{"compound": "MnAu2Ag6", "space_group": "P-1", "method": "hybrid DFT (HSE06)", "N(E) within ~0.4 eV of EF [states/eV per atom]": 0.242, "DOS spin polarization near EF [%]": -7.02, "largest local magnetic moment (spin contribution) [Bohr magnetons]": 4.552}
{"compound": "Pt6Zn8Al", "space_group": "R-3", "system": "neutral hydrogen in an interstitial position (H_i), 30 atoms/cell", "method": "r²SCAN+SOC", "N(E) within ~0.4 eV of EF [states/eV per atom]": 0.357}